First-principles data

[r²SCAN] amorphous Ga-Zn oxide (Ga:Zn = 1:1), Zn atom (with a share of the trapped electrons; neighbours O at 1.87, 2.13 and 2.18 Å; nearest metal Ga at 2.48 Å; 1.41 Å from the defect) at an O vacancy (charge 0; the missing O was bonded to 1 Ga and 2 Zn; nearest metals Zn at 1.4 Å, Ga at 1.7 Å, Zn at 1.9 Å, Ga at 3.1 Å and Ga at 3.4 Å) (remark: such values missed their lab check; a learned potential made the glass): ⁶⁷Zn quadrupolar coupling constant C_Q = -27.2 MHz, quadrupolar asymmetry parameter ηQ = 0.62
[r2SCAN on r2SCAN+rVV10 geometries] clean (0001)-oriented α-Al2O3 surface, O atom (in Cl2OW; bonded to W) of reacted WOCl4 (split into Cl2OW (on Al and O) and 2 × Cl (on Al)), areal coverage of 0.73 per square nanometer (remark: other products may be lower): O Bader charge (ground state) = -0.76 e
[r2SCAN on r2SCAN+rVV10 geometries] non-crystalline Y2Si2O7, reaction Si-O + NH3 → Si-NH2 + H-O of one molecule with one Si-O bond, averaged over 3 representative bonds (remark: barely checked against measurements; a learned potential made the glass; probably about 0.2 eV too low, to judge by coupled cluster on molecules; the search is unsure in glasses with a metal; at some sites a higher saddle may lie on the way; at some sites it includes a lasting rearrangement of the glass; at some sites the H passes by way of another atom): TS energy (relative to the isolated molecule and bare glass) = 2.80 eV
[r2SCAN molecular dynamics] HBr-modified monoclinic HfO2(-111) (10.7 HBr/nm², starting from the bare surface), recoil ejection of H3O from the surface, one trajectory at 0 K in a 1.31 nm² cell, H3O (no covalent bonds to the surface, O 1.57 Å under the highest atom) recoiling as a whole along the outward normal with 6.125 eV: force on the H3O group directed back towards the surface at 6.71 fs = 0.95 eV/Å, force on the H3O group directed back towards the surface at 13.71 fs = 0.95 eV/Å, force on the H3O group directed back towards the surface at 20.67 fs = 0.43 eV/Å, force on the H3O group directed back towards the surface at 27.59 fs = 0.60 eV/Å, force on the H3O group directed back towards the surface at 34.38 fs = 0.83 eV/Å, force on the H3O group directed back towards the surface at 42.41 fs = 0.78 eV/Å